* bare Mo(110), H2 adsorbed on a full inhibitor layer of benzenethiol (bound by PhSH → C6H5S* + ½ H2; 2.0 per nm²), 1.54 nm² cell: r2SCAN+rVV10 (remark: includes a rearrangement of the surface) d(H_ads–Mo_surf), shortest 1.89 angstrom, maximum H–H bond elongation in the adsorbed molecule relative to the free molecule 15 %, net Bader charge of the adsorbed molecule -0.15 e